HfZrO4 (Pc, No. 7), (Vac_O–Mg_Hf) defect complex, polar orthorhombic, layer-by-layer Hf/Zr ordering on (001), defect charge +1, total spin 1/2, O site (nearest neighbors: 2 Hf + 1 Zr, avg. 2.11 Å), defect point group ≈ C1
functional: HSE06
remark: this charge is never the stable one
spin population summed over all Hf atoms: 0.00 electrons
spin population summed over all Mg atoms: 0.00 electrons
spin population summed over all O atoms: 1.03 electrons
spin population summed over all Zr atoms: -0.03 electrons

HfSiO4 (I41/amd), Sb on Hf's site, charge -2, spin 1/2, about D2d symmetry
functional: r2SCAN on HSE06 geometries
remark: this charge is never the stable one
spin population summed over all Hf atoms: 0.09 electrons
spin population summed over all O atoms: 0.43 electrons
spin population summed over all Sb atoms: 0.45 electrons
spin population summed over all Si atoms: 0.03 electrons

α-quartz SiO2 (P3221, No. 154), (O_i–Hf_Si) defect complex, q = +2, S = 1, approximate C1 symmetry
functional: PBEsol on HSE06 geometries
spin population summed over all Hf atoms: 0.00 electrons
spin population summed over all O atoms: 1.97 electrons
spin population summed over all Si atoms: 0.03 electrons